DFT results

[RPBE on rescaled r2SCAN geometries] titanium trialuminide (TiAl3) in I4/mmm, He bound to the Ti vacancy (remark: not checked against measurements): log10 of the vacancy concentration per host atom required to trap 50% of the He at 100 °C = -34.3, log10 of the vacancy concentration per host atom required to trap 50% of the He at 400 °C = -19.2, log10 of the vacancy concentration per host atom required to trap 50% of the He at 800 °C = -12.3